{"formula": "4H-silicon carbide", "sg": "P6₃mc", "case": "O interstitial (Oᵢ), 4H polytype, charge -1, spin 1/2, about Cs symmetry, nucleus: Si with 1 O at 1.63 Å and 3 C at 1.86 to 1.88 Å, with the most spin", "xc": "r²SCAN on HSE06 geometries", "remark": "this charge is never the stable one; probably depends on the cell's size", "net spin within the atom's Voronoi cell [electrons]": 0.199}
{"formula": "amorphous InGaZnO4 of low density (5.53 g/cm³)", "case": "In atom (bonded to 5 O; to 4 O without the defect; 3.14 Å from the defect) at interstitial H (charge -1; as a hydroxyl; nearest metals In at 2.5 Å, Ga at 2.5 Å, Ga at 2.6 Å, Zn at 2.6 Å and In at 3.1 Å)", "xc": "LAK on r²SCAN geometries", "remark": "such values missed their lab check, which had only other elements; a learned potential made the glass; metals trap two of the electrons, and in HSE06 such forms are almost never as stable as charge +1; includes a lasting rearrangement of the glass", "C_Q(¹¹⁵In) [MHz]": -186}
{"formula": "fluorinated monoclinic ZrO2(-111), with 18.0 F per nm²", "case": "etch step *ZrF5 + *O + HF(g) + H2O(g) → *ZrF5-F + *O-H + H2O(g) (HF splitting its H-F bond over ZrF5 and O, with H2O as the proton's relay), 1.33 nm² cell", "xc": "ωB97M-V//r²SCAN+rVV10", "remark": "not checked against measurements; a barrierless path may exist; a higher saddle may lie on the way; other bonds change too; the saddle covers only a later part of the step; the saddle may be that of another motion; the surface is metastable, as it has a lower form", "activation energy from the initial state [eV]": 1.06, "ΔE_TS (relative to the separated reactants) [eV]": -0.76, "effective barrier including desorption, defined as the largest rise from any state to a later state [eV]": 1.88}
{"formula": "bilayer H-MoTe₂ with 3R-type AbA BcB stacking", "case": "compressed along the stacking direction at 1 GPa, stacking written bottom first, anions in caps", "xc": "HSE06 on r²SCAN+rVV10 geometries", "remark": "not checked against measurements", "calculated bandgap [eV]": 1.4}